Simulation summary

r2SCAN+rVV10 predicts that Be:ZrO2 in the antipolar Pbca phase, 3.12 cation% Be, with compensating V_O on 1.56% of O sites (ε_xx = ε_yy = -2% referred to the polar phase's (001) plane, this phase's own lowest-energy orientation, one SQS realization, Zr31BeO63) has a Bader charge of Be (average) of 1.76 e, a Bader charge of Zr (average) of 2.69 e and a Bader charge of O (average) of -1.35 e.